Simulation summary

[r2SCAN-D4/SMD//B3LYP-D4] aqueous cleavage of the Ge-N bond of Ge(OH)3-NHGeH3 (a cluster model of germanium oxynitride) by HF, 3 additional explicit H₂O, etchant at 1 mol L⁻¹, associative reaction path (remark: this method missed its lab check): free energy of the pre-reaction complex with respect to the isolated reactants at 25 °C = -4.1 kJ/mol, activation free energy from the separated reactants to the first transition state (Ge–F bond formation) at 25 °C = 6.3 kJ/mol, ΔG of the adduct intermediate with respect to the separate reactants at 25 °C = -38.1 kJ/mol, relative free energy of TS2 at 25 °C (Ge-N cleavage, separated reactants taken as zero) = 3.5 kJ/mol, Gibbs free energy of the product complex relative to the separated reactants at 25 °C = -48.3 kJ/mol
[ωB97M-V/SMD//B3LYP-D4] H3O⁺-assisted Si–O bond cleavage by H3PO4 in the low-k organosilicate cluster model Si(CH3)(OH)2-OSiH3 in aqueous solution, reactants plus 3 explicit H2O, preformed etchant complex conc. 1 M, associative mechanism (remark: this method missed its lab check): free energy of the pre-reaction complex with respect to the isolated reactants at 25 °C = 13.4 kJ/mol, relative Gibbs energy of TS1 (Si-O bond forming and H transfer, 25 °C, separated reactants taken as zero) = 73.6 kJ/mol, ΔG of the adduct intermediate with respect to the separate reactants at 25 °C = 69.5 kJ/mol, G(TS2) − G(separated reactants) for Si–O bond breaking with H transfer at 25 °C = 75.3 kJ/mol, Gibbs free energy of the product complex relative to the separated reactants at 25 °C = 32.5 kJ/mol
[PBE0-D3(BJ)/SMD//B3LYP-D4] the aqueous oxidation of the Ge-Ge bond of GeH2(GeH3)-GeH3 (a cluster model of germanium) by H2O2 with F⁻, 3 further explicit waters, etchant at 1 mol/L, its parts already together, one-step oxidation (remark: this method missed its lab check): free energy of the pre-reaction complex with respect to the isolated reactants at 25 °C = 20.3 kJ/mol, Gibbs energy of the transition state relative to the separated reactants (2 Ge-O bonds form, Ge-Ge breaks, O-O breaks and 2 H transfers, 25 °C) = 148.9 kJ/mol, Gibbs free energy of the product complex relative to the separated reactants at 25 °C = -302.9 kJ/mol
[ωB97M-V/SMD//B3LYP-D4] the aqueous cleavage of the Si-N bond of Si(OH)3-NH2 (a cluster model of silicon nitride) by H3PO4 with H3O⁺, 3 further explicit waters, etchant at 1 mol/L, its parts already together, associative path (remark: this method missed its lab check): free energy of the pre-reaction complex with respect to the isolated reactants at 25 °C = -15.7 kJ/mol, activation free energy from the separated reactants to the first transition state (Si–O bond formation) at 25 °C = -11.3 kJ/mol, ΔG of the adduct intermediate with respect to the separate reactants at 25 °C = -42.2 kJ/mol, G(TS2) − G(separated reactants) for Si–N bond breaking with H transfer at 25 °C = -18.8 kJ/mol, Gibbs free energy of the product complex relative to the separated reactants at 25 °C = -92.1 kJ/mol
[PBE0-D3(BJ)/SMD//B3LYP-D4] aqueous Ga-P scission with HF as the etching species (Ga(OH)2(H2O)-PH2 cluster for GaP), 4 additional explicit H₂O, etchant at 1 mol L⁻¹, path starting with binding of the new group at the metal center (remark: this method missed its lab check; includes the metal's uptake of water; the metal may hold too few waters): free energy of the pre-reaction complex with respect to the isolated reactants at 25 °C = -17.9 kJ/mol, Gibbs energy at 25 °C of the hydrogen-transfer transition state TS1 with respect to the infinitely separated reactants = 25.8 kJ/mol, Gibbs energy of the first intermediate relative to the separated reactants (with the bond whole and no new group other than water on the metal, 25 °C) = 15.9 kJ/mol, Gibbs free energy of TS2 (Ga–F bond formation) relative to the separated reactants at 25 °C = 37.3 kJ/mol, Gibbs energy of the 2nd intermediate with respect to the infinitely separated reactants at 25 °C (bond retained, new group other than water coordinated to the metal) = -11.6 kJ/mol, Gibbs free energy of the product complex relative to the separated reactants at 25 °C = -27.5 kJ/mol
[ωB97M-V/C-PCM//B3LYP-D4] the aqueous cleavage of the Ga-As bond of Ga(OH)2(H2O)-AsH2 (a cluster model of GaAs) by HF2⁻, 3 further explicit waters, etchant at 1 mol/L, a path on which the metal first binds the new group (remark: this method missed its lab check; includes the metal's uptake of water; the metal may hold too few waters): free energy of the pre-reaction complex with respect to the isolated reactants at 25 °C = -3.5 kJ/mol, activation free energy from the separated reactants to the first transition state (Ga–F bond formation) at 25 °C = 26.0 kJ/mol, ΔG of the first intermediate (bond unbroken, new non-aqua ligand on the metal) vs. separated reactants at 25 °C = -22.6 kJ/mol, ΔG‡(TS2, H transfer) measured from the separated reactants at 25 °C = 54.0 kJ/mol, Gibbs energy of the 2nd intermediate with respect to the infinitely separated reactants at 25 °C (bond retained, new group other than water coordinated to the metal) = 52.7 kJ/mol, Gibbs free energy of the product complex relative to the separated reactants at 25 °C = -39.2 kJ/mol
[ωB97M-V/C-PCM//B3LYP-D4] rupture of the Si–N linkage of Si(NHSiH3)2(OH)-NHSiH3, a molecular model of silicon nitride, by HF together with acetic acid in aqueous medium, reactants plus 3 explicit H2O, preformed etchant complex conc. 1 M, associative mechanism (remark: this method missed its lab check): free energy of the pre-reaction complex with respect to the isolated reactants at 25 °C = 28.7 kJ/mol, activation free energy from the separated reactants to the first transition state (Si–F bond formation) at 25 °C = 43.1 kJ/mol, ΔG of the adduct intermediate with respect to the separate reactants at 25 °C = -3.0 kJ/mol, relative free energy of TS2 at 25 °C (Si-N cleavage, separated reactants taken as zero) = -3.0 kJ/mol, Gibbs free energy of the product complex relative to the separated reactants at 25 °C = -18.3 kJ/mol
[ωB97M-V/SMD//B3LYP-D4] Si-N bond breaking by HF(aq) plus H3O⁺(aq) in SiBN modeled as a Si(OH)3-NHBH2 cluster, reactants plus 3 explicit H2O, preformed etchant complex conc. 1 M, associative mechanism (remark: this method missed its lab check): free energy of the pre-reaction complex with respect to the isolated reactants at 25 °C = 27.5 kJ/mol, Gibbs free energy of the first transition state (Si-F bond formation and 3 H transfers) relative to the separated reactants at 25 °C = 61.6 kJ/mol, free energy of intermediate 1 (adduct) at 25 °C with respect to the separated reactants = 15.5 kJ/mol, Gibbs free energy of TS2 (2 H transfers) relative to the separated reactants at 25 °C = 60.3 kJ/mol, Gibbs free energy of the second intermediate (adduct) relative to the separated reactants at 25 °C = 51.0 kJ/mol, ΔG(INT3, adduct) vs. separated reactants at 25 °C = 15.4 kJ/mol
[ωB97M-V/SMD//B3LYP-D4] Si–Cl bond cleavage in SiCl3-Cl by F⁻ in aqueous solution, 3 additional explicit H₂O, etchant at 1 mol L⁻¹, associative reaction path (remark: this method missed its lab check): free energy of the pre-reaction complex with respect to the isolated reactants at 25 °C = 39.5 kJ/mol, ΔG of the adduct intermediate with respect to the separate reactants at 25 °C = -35.4 kJ/mol, relative free energy of TS2 at 25 °C (Si-Cl cleavage, separated reactants taken as zero) = -21.8 kJ/mol, Gibbs free energy of the product complex relative to the separated reactants at 25 °C = -68.4 kJ/mol
[PBE0-D3(BJ)/SMD//B3LYP-D4] aqueous cleavage of the B-N bond of B(OH)2-NHBH2 (a cluster model of boron nitride) by water (helped by H3PO4), 3 additional explicit H₂O, etchant at 1 mol L⁻¹, associative reaction path (remark: this method missed its lab check): free energy of the pre-reaction complex with respect to the isolated reactants at 25 °C = 19.0 kJ/mol, activation free energy from the separated reactants to the first transition state (B–O bond formation) at 25 °C = 63.6 kJ/mol, free energy of intermediate 1 (adduct) at 25 °C with respect to the separated reactants = 58.3 kJ/mol, Gibbs free energy of TS2 (2 H transfers) relative to the separated reactants at 25 °C = 71.8 kJ/mol, Gibbs free energy of the second intermediate (adduct) relative to the separated reactants at 25 °C = 55.4 kJ/mol, Gibbs free energy of the product complex relative to the separated reactants at 25 °C = -13.6 kJ/mol
[ωB97M-V/C-PCM//B3LYP-D4] the aqueous cleavage of the Si-Cl bond of SiH3-Cl by HF2⁻, 3 further explicit waters, etchant at 1 mol/L, associative path (remark: this method missed its lab check): free energy of the pre-reaction complex with respect to the isolated reactants at 25 °C = 20.4 kJ/mol, ΔG of the adduct intermediate with respect to the separate reactants at 25 °C = -30.6 kJ/mol, Gibbs free energy of the product complex relative to the separated reactants at 25 °C = -38.4 kJ/mol
[r2SCAN-D4/SMD//B3LYP-D4] Si–O bond-breaking reaction in the etching of SiO2 by aqueous OH⁻ with N(CH3)4⁺, modeled by the Si(OH)3-OSiH3 cluster, reactants plus 3 explicit H2O, preformed etchant complex conc. 1 M, associative mechanism (remark: this method missed its lab check): free energy of the pre-reaction complex with respect to the isolated reactants at 25 °C = -26.8 kJ/mol, activation free energy from the separated reactants to the first transition state (Si–O bond formation) at 25 °C = 26.6 kJ/mol, ΔG of the adduct intermediate with respect to the separate reactants at 25 °C = 4.8 kJ/mol, relative free energy of TS2 at 25 °C (Si-O cleavage, separated reactants taken as zero) = 20.6 kJ/mol, Gibbs free energy of the product complex relative to the separated reactants at 25 °C = -32.6 kJ/mol
[DLPNO-CCSD(T)/CBS//B3LYP-D4 plus ωB97M-V/SMD solvation] breaking of the silicon-silicon bond in SiH(SiH3)2-SiH3 (a molecular model of silicon) by the OH⁻ ion in water, 3 additional explicit H₂O, etchant at 1 mol L⁻¹, associative reaction path (remark: this method missed its lab check): free energy of the pre-reaction complex with respect to the isolated reactants at 25 °C = 36.1 kJ/mol, activation free energy from the separated reactants to the first transition state (Si–O bond formation) at 25 °C = 59.3 kJ/mol, free energy of intermediate 1 (adduct) at 25 °C with respect to the separated reactants = 42.6 kJ/mol, ΔG_TS2 (Si-Si breaking, T = 25 °C, relative to the free reactants) = 71.8 kJ/mol, relative Gibbs energy ΔG of INT2 (bond cleaved, incoming group bound to the central atom, 25 °C, separated reactants as zero) = 52.4 kJ/mol, relative Gibbs energy of the third transition state (hydrogen transfer, 25 °C, separated reactants = 0) = 54.6 kJ/mol
[DLPNO-CCSD(T)/CBS//B3LYP-D4 plus ωB97M-V/SMD solvation] the aqueous cleavage of the Si-O bond of Si(OH)3-OSiH3 (a cluster model of SiO2) by acid hydrolysis with H3O⁺, 2 further explicit waters, etchant at 1 mol/L, associative path (remark: this method missed its lab check; probably too high, as the hydronium must stay beside the bond): free energy of the pre-reaction complex with respect to the isolated reactants at 25 °C = 27.5 kJ/mol, relative Gibbs energy of TS1 (Si-O bond forming and H transfer, 25 °C, separated reactants taken as zero) = 82.2 kJ/mol, ΔG of the adduct intermediate with respect to the separate reactants at 25 °C = 74.9 kJ/mol, G(TS2) − G(separated reactants) for Si–O bond breaking with H transfer at 25 °C = 85.8 kJ/mol, Gibbs free energy of the product complex relative to the separated reactants at 25 °C = 49.7 kJ/mol
[PBE0-D3(BJ)/SMD//B3LYP-D4] aqueous Si-Cl bond breaking on post-halogen-etch Si (Si(SiH3)3-Cl cluster) with HF as the attacking species, 3 additional explicit H₂O, etchant at 1 mol L⁻¹, associative reaction path (remark: this method missed its lab check): free energy of the pre-reaction complex with respect to the isolated reactants at 25 °C = 29.2 kJ/mol, activation free energy from the separated reactants to the first transition state (Si–F bond formation) at 25 °C = 35.2 kJ/mol, ΔG of the adduct intermediate with respect to the separate reactants at 25 °C = 25.2 kJ/mol, Gibbs free energy of the product complex relative to the separated reactants at 25 °C = 1.7 kJ/mol
[ωB97M-V/C-PCM//B3LYP-D4] the aqueous cleavage of the Si-N bond of Si(CH2SiH3)(OH)2-NHSiH3 (a cluster model of SiCN) by water, 3 further explicit waters, in pure water, direct path with no adduct (remark: this method missed its lab check): free energy of the pre-reaction complex with respect to the isolated reactants at 25 °C = 14.5 kJ/mol, transition-state free energy at 25 °C for silicon–oxygen bond formation, silicon–nitrogen bond cleavage and 3 hydrogen transfers, referenced to infinitely separated reactants = 103.6 kJ/mol, Gibbs free energy of the product complex relative to the separated reactants at 25 °C = -17.5 kJ/mol